1. Bi₁₂Se₁₉ in C2/m, monoclinic, (0 0 1) facet: r2SCAN+rVV10 specific surface energy 0.1 J/m²